Q: What does TASK give for a C vacancy near the interface of SiO2 on 4H-SiC(11-20) (3.8 Å into the 4H-SiC from interface 1, at a site bonded to 4 Si) (remark: one site in one model; shallow levels aren't counted)?
A: The most stable defect charge state at the valence-band edge of 4H-SiC is 2 e and the stable charge state at the CBM of 4H-SiC is -2 e.

Q: What does HISS give for interstitial H near the interface of Al2O3 on 4H-SiC(0001) (3.7 Å into the amorphous Al2O3 from interface 1, the Si face, (0001), of 4H-SiC against Al2O3, bonded to 1 O at charge +1, bonded to 2 Al at charge -1) (remark: one site in one model; shallow levels aren't counted; its depth differs with its charge)?
A: The most stable defect charge state at the valence-band edge of 4H-SiC is 1 e and the stable charge state at the CBM of 4H-SiC is -1 e.